At the rev-vdW-DF2 level, a 2D form of TlI (Cmcm) (1 layer) shows a cleaving energy of 0.31 J m⁻².
At the PBE+D3(BJ) level, a 2D form of ordered Mg0.5Hg0.5I2 (P21/m) (2 layers) shows a cleaving energy of 0.21 J m⁻².
According to DFT (LDA), a 2D form of BiSbTe3 (P2/m) (2 layers) (remark: doubtful: it includes the strain energy of another functional's geometry) has a cleaving energy of 0.39 J m⁻².
According to r2SCAN+D3(BJ), a sheet of TlGaSeTe (R3m) (2 layers) has a cleaving energy of 0.36 J m⁻².